First-principles data

The (011) face of PdNi₂Sc₆ (Immm) (without spin polarization) was studied in r²SCAN, where its E_surf equals 1.32 J m⁻².
VSe₄I (C2/c) was studied in r2SCAN+D4, where its maximum on-site magnetic moment equals 0.80 Bohr magnetons, its saturation magnetization equals 0.00 T, its abs((N_↑ − N_↓)/(N_↑ + N_↓)) at EF equals 0.00 % and its energy gain of the FM state over the most stable alternative spin configuration equals -22 meV per magnetic atom.